{"formula": "a-Si3N4 with 4.3 NH2/nm² and 4.3 NH/nm²", "case": "reaction N-H* + Ru(EtCp)2 → N-Ru(EtCp)* + EtCpH (Ru(EtCp)2 = bis(ethylcyclopentadienyl)ruthenium) at a full inhibitor layer of trichloro(propyl)silane (bound by Si(nPr)Cl3 + H* → SiC3H7Cl2* + HCl; 2.6 per nm²), simulation cell cross-section 1.16 nm²", "xc": "HSE06-D3(BJ)//r2SCAN+rVV10", "remark": "not checked against measurements; a higher saddle may lie on the way; its edge-sharing tetrahedra may be unusually reactive; one patch of a glass that a learned potential made; the slab has a lower form", "transition-state level, with the zero of energy at the separated reactants [eV]": 3.66, "E_a from the adsorbed state [eV]": 4.56, "increase in TS energy caused by the inhibitor, relative to the uninhibited surface, each at its best site [eV]": 1.98}
{"formula": "hydrogenated a-Si containing 10 atomic percent hydrogen (represented by H12Si108)", "case": "reaction Si-H + HF → Si-F + H2 of one molecule with one Si-H bond, at one 1.49 Å bond picked as typical, with the attacked Si bonded to 2 H and 2 Si, and the leaving H to 1 Si", "xc": "r2SCAN+rVV10", "remark": "barely checked against measurements; a learned potential made the glass; some cells of the glass have a lower form; probably about 0.2 eV too low, to judge by coupled cluster on molecules", "energy of the transition state with respect to the separated reactants (free molecule and glass) [eV]": 1.25}
{"formula": "normal-density amorphous SiO2 generated by bond switching", "case": "reaction Si-O + H2O → Si-OH + H-O of one molecule with one Si-O bond, mean of representative bonds, n = 3", "xc": "rev-vdW-DF2 on r2SCAN+rVV10 geometries", "remark": "barely checked against measurements; the glass is a bond-switching model; probably about 0.2 eV too low, to judge by coupled cluster on molecules; at some sites the attacked bond doesn't fully break; at some sites a higher saddle may lie on the way", "energy of the transition state with respect to the separated reactants (free molecule and glass) [eV]": 1.49, "E_act with respect to the molecule's most favorable state next to the bond [eV]": 1.84}
{"formula": "amorphous HfO2 with 6.7 OH/nm²", "case": "reaction O-H* + HfI4 → O-HfI3* + HI at a full inhibitor layer of ethanol (bound by EtOH + OH* → C2H5O* + H2O; 5.9 per nm²), less one molecule per cell,, simulation cell cross-section 1.19 nm²", "xc": "optB88-vdW//r2SCAN+rVV10", "remark": "not checked against measurements; a lower path may exist; an unconfirmed saddle; one patch of a glass that a learned potential made", "transition-state level, with the zero of energy at the separated reactants [eV]": 0.54, "E_a from the adsorbed state [eV]": 1.53, "increase in TS energy caused by the inhibitor, relative to the uninhibited surface, each at its best site [eV]": 2.52}
{"formula": "Cu(111) (clean surface)", "case": "reaction Ru(dmbd)(CO)3 → Ru(dmbd)(CO)2* + CO* (Ru(dmbd)(CO)3 = tricarbonyl(2,3-dimethylbutadiene)ruthenium) at a full inhibitor layer of pyridine (bound by pyridine → C5H4N* + ½ H2; 4.7 per nm²), less one molecule per cell,, simulation cell cross-section 1.48 nm²", "xc": "r2SCAN+rVV10", "remark": "not checked against measurements; an unconfirmed saddle", "transition-state level, with the zero of energy at the separated reactants [eV]": 1.09, "E_a from the adsorbed state [eV]": 2.01}
{"formula": "bare TiN(100) surface", "case": "reaction Ru(EtCp)2 → C14H17Ru* + H* (by C-H scission, on the surface's metal atoms; Ru(EtCp)2 = bis(ethylcyclopentadienyl)ruthenium) at a full inhibitor layer of 1,3-dimethylimidazol-2-ylidene (bound by IMe → C5H7N2* + ½ H2; 3.4 per nm²), simulation cell cross-section 1.78 nm²", "xc": "rev-vdW-DF2//r2SCAN+rVV10", "remark": "not checked against measurements", "transition-state level, with the zero of energy at the separated reactants [eV]": 1.40, "increase in TS energy caused by the inhibitor, relative to the uninhibited surface, each at its best site [eV]": 0.91}
{"formula": "amorphous Ta2O5", "case": "reaction Ta-O + HF → Ta-F + H-O of one molecule with one Ta-O bond, mean over 2 typical bonds", "xc": "r2SCAN+rVV10", "remark": "barely checked against measurements; a learned potential made the glass; probably about 0.2 eV too low, to judge by coupled cluster on molecules; the search is unsure in glasses with a metal; many such bonds gave no path; the molecule may have easier ways to react; at some sites the attacked bond doesn't fully break; at some sites a higher saddle may lie on the way", "energy of the transition state with respect to the separated reactants (free molecule and glass) [eV]": 1.30}
{"formula": "Mo(110) (clean surface)", "case": "reaction Mo(CO)6 → Mo(CO)5* + CO* at a full inhibitor layer of trimethoxy(phenyl)silane (bound by SiPh(OMe)3 → SiC9H13O3* + ½ H2; 1.3 per nm²), simulation cell cross-section 1.54 nm²", "xc": "optB88-vdW//r2SCAN+rVV10", "remark": "not checked against measurements; from a constrained structure, not a true saddle", "transition-state level, with the zero of energy at the separated reactants [eV]": -2.87, "increase in TS energy caused by the inhibitor, relative to the uninhibited surface, each at its best site [eV]": 1.45}
{"formula": "amorphous InGaZnO4 with 6.9 OH/nm²", "case": "reaction O-H* + HfCl4 → O-HfCl3* + HCl, simulation cell cross-section 1.16 nm²", "xc": "r2SCAN+rVV10", "remark": "this method missed its lab check on barriers; one patch of a glass that a learned potential made; the slab has a lower form", "transition-state level, with the zero of energy at the separated reactants [eV]": -1.82}
{"formula": "amorphous Al2O3 with 7.2 OH/nm²", "case": "reaction O-H* + HfCp2Me2 → O-Hf(C5H5)2Me* + CH4 (HfCp2Me2 = bis(cyclopentadienyl)dimethylhafnium), simulation cell cross-section 1.11 nm²", "xc": "HSE06-D3(BJ)//r2SCAN+rVV10", "remark": "r2SCAN+rVV10 missed its lab check on barriers; one patch of a glass that a learned potential made; the slab has a lower form", "transition-state level, with the zero of energy at the separated reactants [eV]": -0.78}
{"formula": "Ru(0001) (clean surface)", "case": "reaction Ru(EtCp)2 → C14H17Ru* + H* (by C-H scission; Ru(EtCp)2 = bis(ethylcyclopentadienyl)ruthenium) at a full inhibitor layer of butanal (bound by butanal → C4H7O* + ½ H2; 3.8 per nm²), less one molecule per cell,, simulation cell cross-section 1.57 nm²", "xc": "r2SCAN+rVV10", "remark": "not checked against measurements; the inhibitors move aside, over an unknown barrier", "transition-state level, with the zero of energy at the separated reactants [eV]": -0.59, "E_a from the adsorbed state [eV]": 0.36, "increase in TS energy caused by the inhibitor, relative to the uninhibited surface, each at its best site [eV]": 1.70, "E(adsorbed products) − E(separated reactants) [eV]": -1.37}
{"formula": "W(110) (clean surface)", "case": "reaction MoCl5 → MoCl4* + Cl* at a full inhibitor layer of 1-hexyne (bound by BuCCH → C6H9* + ½ H2; 5.4 per nm²), less one molecule per cell,, simulation cell cross-section 1.48 nm²", "xc": "optB88-vdW//r2SCAN+rVV10", "remark": "not checked against measurements; an unconfirmed saddle; other bonds change too; the inhibitors move aside, over an unknown barrier; the top may be a constrained point on the way into the layer", "transition-state level, with the zero of energy at the separated reactants [eV]": -0.69, "increase in TS energy caused by the inhibitor, relative to the uninhibited surface, each at its best site [eV]": 5.30}
{"formula": "amorphous phase of GeO2", "case": "reaction Ge-O + H2 → Ge-H + H-O of one molecule with one Ge-O bond, for one 1.77 Å Ge–O bond chosen for its low-energy transition state, attacked Ge coordinated by 4 O, leaving O by 2 Ge, Ge–O–Ge angle 116°", "xc": "r2SCAN on r2SCAN+rVV10 geometries", "remark": "barely checked against measurements; a learned potential made the glass; probably about 0.2 eV too low, to judge by coupled cluster on molecules; reducing the cations instead may be far more favourable", "energy of the transition state with respect to the separated reactants (free molecule and glass) [eV]": 1.41, "E_act with respect to the molecule's most favorable state next to the bond [eV]": 1.43}
{"formula": "OSG network (SiCOH) of composition Si27C18O45H54 with 1.5 silicon atoms per CH3 group", "case": "reaction Si-O + NH3 → Si-NH2 + H-O of one molecule with one Si-O bond, mean of representative bonds, n = 3", "xc": "r2SCAN on r2SCAN+rVV10 geometries", "remark": "barely checked against measurements; the glass is a bond-switching model; probably about 0.2 eV too low, to judge by coupled cluster on molecules", "energy of the transition state with respect to the separated reactants (free molecule and glass) [eV]": 1.88, "E_act with respect to the molecule's most favorable state next to the bond [eV]": 1.94}
{"formula": "monoclinic ZrO2(-111), hydroxylated (4.5 bridging OH per nm²)", "case": "reaction O-H* + Hf(OtBu)4 → O-Hf(OtBu)3* + tBuOH (Hf(OtBu)4 = tetrakis(tert-butoxo)hafnium), simulation cell cross-section 1.33 nm²", "xc": "HSE06-D3(BJ)//r2SCAN+rVV10", "remark": "r2SCAN+rVV10 missed its lab check on barriers", "transition-state level, with the zero of energy at the separated reactants [eV]": -2.36}
{"formula": "hydrogenated amorphous carbon (a-C:H) with 36% H (modelled as C96H54)", "case": "reaction C=C + HF → C(F)-CH of one molecule with one C=C bond, at one 1.35 Å bond picked as typical, with the attacked C bonded to 3 C, and the double bond's other C to 1 H and 2 C at angles of 120° and 124° to the bond", "xc": "PBE0-D3(BJ) on r2SCAN+rVV10 geometries", "remark": "barely checked against measurements; the glass is a bond-switching model; probably about 0.2 eV too low, to judge by coupled cluster on molecules", "energy of the transition state with respect to the separated reactants (free molecule and glass) [eV]": 2.05, "E_act with respect to the molecule's most favorable state next to the bond [eV]": 2.36}
{"formula": "model native oxide of W: a-WO3, 4.1 OH nm⁻²", "case": "reaction [C4H9O3P]H* + Ru(EtCp)2 → [C4H9O3P]Ru(EtCp)* + EtCpH (Ru(EtCp)2 = bis(ethylcyclopentadienyl)ruthenium) at a full inhibitor layer of butylphosphonic acid (bound by BuPO3H2 + OH* → PC4H10O3* + H2O; 1.4 per nm²), less one molecule per cell,, simulation cell cross-section 1.46 nm²", "xc": "HSE06-D3(BJ)//r2SCAN+rVV10", "remark": "not checked against measurements; one patch of a glass that a learned potential made", "transition-state level, with the zero of energy at the separated reactants [eV]": 1.12, "E_a from the adsorbed state [eV]": 2.61, "E(adsorbed products) − E(separated reactants) [eV]": 0.05, "E(separated products) − E(separated reactants) [eV]": 1.92}
{"formula": "Si32C16O48H32 model of organosilicate glass (SiCOH) in which one bridge in four is CH2", "case": "reaction Si-O + HF → Si-F + H-O of one molecule with one Si-O bond, lowest among the bonds of this kind examined", "xc": "r2SCAN on r2SCAN+rVV10 geometries", "remark": "barely checked against measurements; the glass is a bond-switching model; probably about 0.2 eV too low, to judge by coupled cluster on molecules", "energy of the transition state with respect to the separated reactants (free molecule and glass) [eV]": 0.52}
{"formula": "amorphous phase of GeS2", "case": "reaction Ge-S + H2O → Ge-OH + H-S of one molecule with one Ge-S bond, for one representative 2.23 Å Ge–S bond, attacked Ge coordinated by 4 S, leaving S by 2 Ge, Ge–S–Ge angle 109°", "xc": "rev-vdW-DF2 on r2SCAN+rVV10 geometries", "remark": "barely checked against measurements; a learned potential made the glass; probably about 0.2 eV too low, to judge by coupled cluster on molecules", "energy of the transition state with respect to the separated reactants (free molecule and glass) [eV]": 0.77}
{"formula": "amorphous SiBCN with 8% H (modelled as Si28B24N54C8H10)", "case": "reaction B-N + HF → B-F + H-N of one molecule with one B-N bond, at one 1.44 Å bond picked for a low transition state, with the attacked B bonded to 3 N, and the leaving N to 1 H, 1 B and 1 Si at angles of 116° and 118° to the bond", "xc": "r2SCAN on r2SCAN+rVV10 geometries", "remark": "barely checked against measurements; the glass is a bond-switching model; this glass's gap and easiest reactions may be those of defects; probably about 0.2 eV too low, to judge by coupled cluster on molecules; the highest of 2 saddles; the attacked bond doesn't fully break", "energy of the transition state with respect to the separated reactants (free molecule and glass) [eV]": -0.02, "E_act with respect to the molecule's most favorable state next to the bond [eV]": 0.52}
{"formula": "Cu2O(100) surface bearing 5.6 bridging OH groups per nm², representing the native oxide of copper", "case": "reaction [C2H5O]* + HfCl4 → Cl* + [C2H5O]HfCl3 at a full inhibitor layer of ethanol (bound by EtOH + OH* → C2H5O* + H2O; 5.6 per nm²), less one molecule per cell,, simulation cell cross-section 1.43 nm²", "xc": "HSE06-D3(BJ)//r2SCAN+rVV10", "remark": "not checked against measurements; from a constrained structure, not a true saddle", "transition-state level, with the zero of energy at the separated reactants [eV]": -0.13, "E_a from the adsorbed state [eV]": 0.97}
{"formula": "PSG with a 1:8 P:Si atomic ratio (modeled as Si32P4O74)", "case": "reaction P-O + HCl → P-Cl + H-O of one molecule with one P-O bond, for cleavage of one 1.58 Å bond chosen for its low final-state energy, with attack on P bound to 4 O and the leaving O bridging 1 P and 1 Si at 143°", "xc": "r2SCAN on r2SCAN+rVV10 geometries", "remark": "barely checked against measurements; the glass is a bond-switching model; probably about 0.2 eV too low, to judge by coupled cluster on molecules", "energy of the transition state with respect to the separated reactants (free molecule and glass) [eV]": 2.87, "E_act with respect to the molecule's most favorable state next to the bond [eV]": 2.74}
{"formula": "amorphous phase of La2Si2O7", "case": "reaction Si-O + H2O → Si-OH + H-O of one molecule with one Si-O bond, at one 1.61 Å bond chosen for a low-energy saddle point, where the Si under attack has 4 O neighbours and the leaving O has 1 Si and 2 La, its other bonds lying at 115° and 144° to this one", "xc": "rev-vdW-DF2 on r2SCAN+rVV10 geometries", "remark": "barely checked against measurements; a learned potential made the glass; other bonds change too; probably about 0.2 eV too low, to judge by coupled cluster on molecules; the search is unsure in glasses with a metal; the highest of 2 saddles; the attacked bond doesn't fully break", "energy of the transition state with respect to the separated reactants (free molecule and glass) [eV]": 0.14}